compound & symmetry & system & functional & remark & result \\
\hline
FePdNi & I4mm & - & HISS & doubtful: it relaxed to a cell whose proportions differ from the given one's by over 8% & V/N 13.9 Å3/atom \\
Sc3InO6 & R3 & - & TM & - & strong optical absorption onset E_onset at 10 μm⁻¹ 4.581 eV; reflectance at 589 nm 14.52 %; n at 589 nm 2.231; imaginary part of the refractive index at 589 nm 0.000; n at 193 nm 2.291; imaginary part of the refractive index at 193 nm 1.383 \\
Pd₂Au₃CuIn₃ & P6̄2m & pressure: 5 GPa & PBEsol & - & calculated band gap 0.00 eV \\
SrAt2 & P-3m1 & - & HSE06+BSE & - & index of refraction n at a wavelength of 589 nm accounting for electron-hole attraction 2.273 \\